orthorhombic ZrSi2 in Cmcm, (111) facet, outer planes as cut: Zr/Si/Si2/Si at depths of 0.0/0.1/0.9/1.7 Å, axes: 3.7 × 14.8 × 3.7 Å by optB88-vdW//rev-vdW-DF2 (remark: not checked against measurements) -> work function Φ 4.2 eV [lab value: ZrSi2 (Cmcm): work function = 3.95 eV]
orthorhombic Ni2Si in Pnma, (111) facet, outer planes as cut: Ni/Si/Si/Ni2 at depths of 0.0/0.6/0.8/1.0 Å, axes: 5.0 × 3.7 × 7.0 Å by RPBE//rev-vdW-DF2 (remark: not checked against measurements) -> work function Φ 4.5 eV [lab value: Ni2Si (Pnma): work function = 4.94 eV]
orthorhombic PtSi in Pnma, (102) facet, outer planes as cut: Pt/Si/Pt/Pt at depths of 0.0/0.1/0.7/1.3 Å, axes: 5.7 × 3.6 × 6.0 Å by r2SCAN+rVV10//rev-vdW-DF2 (remark: not checked against measurements) -> work function Φ 4.7 eV [lab value: PtSi (Pnma): work function = 5.4 eV (approximate mid-value of reported values)]
trigonal Ni2Al3 in P-3m1, (01-11) facet, outer planes as cut: Al/Ni/Al/Ni at depths of 0.0/0.4/0.9/1.4 Å, axes: 4.0 × 4.0 × 4.9 Å by rev-vdW-DF2 (remark: not checked against measurements) -> work function Φ 4.5 eV